LDA gives HgCuAgGeSe4 (I-4) (-1% biaxial strain in the (100) plane) an E(ε) − E(0) of 0.542 meV atom⁻¹ and an average in-plane stress (tensile positive) of -0.378 GPa.